Computed values

[DFT-LDA] Re3S4Cl [P-1, #2]: hole effective mass (harmonic mean over directions) = 0.752 m_e
[r²SCAN] Ruddlesden-Popper distrontium titanate [I4/mmm, #139], at 4 GPa: hole effective mass (harmonic mean over directions) = 1.476 m_e